{"compound": "β-Si3N4(0001) with 6.0 NH2/nm² and 6.0 NH/nm²", "system": "band of the symmetric Hf-O stretch of O bonded to C and Hf (one mode per cell) at the reacting site after the step N-H* + Hf(OMe)4 → N-Hf(OMe)3* + MeOH, 1.5 nm² cell", "method": "r2SCAN+rVV10", "remark": "the product may have lower forms", "mean length of the stretching bonds [Å]": 2.011, "Cartesian force constant between the bond's two atoms (along the bond) [eV/Å²]": 13.1}
{"compound": "α-cristobalite SiO2(101) with 4.9 single silanols per nm²", "system": "band of the antisymmetric Si-H stretch of SiH3 bonded to O (one mode per cell) at the reacting site after the step Hf-O-H* + SiH3(NiPr2) → Hf-O-SiH3* + HNiPr2 (earlier: HfCl4 binds at O-H and loses Cl as HCl, then H2O replaces the grafted group's Cl with OH, releasing HCl (three times)), 1.6 nm² cell", "method": "rev-vdW-DF2", "remark": "the product may have lower forms", "mean length of the stretching bonds [Å]": 1.493}
{"compound": "otherwise H-covered Si(110)", "system": "band of the Si-H stretch of SiH bonded to three Si (2 modes per cell) at the reacting site before the step Si2H6(g) → SiH3* + SiH3* (at two bonded surface atoms (bare Ge and bare Ge)), 1.3 nm² cell", "method": "PBEsol", "mean length of the stretching bonds [Å]": 1.510}
{"compound": "AlN(10-10) with NH2 and H coadsorbed one per site on all first-layer Al and N atoms respectively", "system": "band of the N-C stretch of CH2 bonded to C and N (mixed with the N-C stretch of CH3 bonded to N; skeletal bend at Hf bonded to five N; one mode per cell) at the reacting site after the step N-H* + Hf(NEtMe)4 → N-Hf(NEtMe)3* + HNEtMe, 0.9 nm² cell", "method": "PBEsol", "remark": "the product may have lower forms", "mean length of the stretching bonds [Å]": 1.448}
{"compound": "hydroxylated monoclinic HfO2(-111), with 2.3 terminal OH and 2.3 bridging OH per nm²", "system": "band of the antisymmetric Mo-O stretch of O bonded to Hf and Mo (mixed with the bend of OH bonded to two Hf; 3 modes per cell) at the reacting site after the step O-H* + MoO2Cl2 → O-MoO2Cl* + HCl, 1.3 nm² cell", "method": "r2SCAN+rVV10", "remark": "the product may have lower forms", "mean length of the stretching bonds [Å]": 1.773, "Cartesian force constant between the bond's two atoms (along the bond) [eV/Å²]": 31.5, "share of the named motion in the band [%]": 62}
{"compound": "Ge(110) with adsorbed H covering the rest of the surface", "system": "band of the Si-H stretch of SiH2 bonded to C and Ge (2 modes per cell) at the reacting site after the step SiH3CH3(g) → SiH2CH3* + H* (at two bonded surface atoms (bare Ge and bare Ge)), 1.4 nm² cell", "method": "r2SCAN+rVV10", "remark": "the product may have lower forms", "mean length of the stretching bonds [Å]": 1.486, "Cartesian force constant between the bond's two atoms (along the bond) [eV/Å²]": 16.4}
{"compound": "hydroxyl-covered (0001) face of alpha-Al2O3 with 15.3 bridged OH groups/nm²", "system": "band of the O-H stretch of weakly hydrogen-bonded OH bonded to two Al (mixed with the O-H stretch of OH bonded to two Al; one mode per cell) at the reacting site after the step O-H* + SiH2Cl2 → O-SiH2Cl* + HCl, 1.4 nm² cell", "method": "rev-vdW-DF2", "remark": "the product may have lower forms", "mean length of the stretching bonds [Å]": 0.972}
{"compound": "otherwise hydrogen-terminated 4H-SiC(11-20) surface", "system": "band of the Si-H stretch of SiH bonded to three C (the higher in wavenumber of 2 such; 2 modes per cell) at the reacting site before the step SiH4(g) → SiH3* + H* (at two bonded surface atoms (bare Si and bare C)), 1.1 nm² cell", "method": "rev-vdW-DF2", "mean length of the stretching bonds [Å]": 1.497}
{"compound": "bare (0001)-oriented Ru", "system": "band of the antisymmetric Si-C stretch of CH3 bonded to Ru and Si (one mode per cell) at the reacting site before the step Cl* + SiMe3* → SiMe3Cl (earlier: SiMe3Cl dissociates at its bond to Cl), 1.0 nm² cell", "method": "rev-vdW-DF2", "mean length of the stretching bonds [Å]": 1.931}
{"compound": "GaN(0001), with OH on three in four of the top Ga atoms and H2O on the rest", "system": "band of the O-H stretch of hydrogen-bonded OH2 bonded to Ga (the 5th highest in wavenumber of 5 such; one mode per cell), 1.0 nm² cell", "method": "PBEsol", "remark": "the slab has an unscreened polarization field", "mean length of the stretching bonds [Å]": 1.047}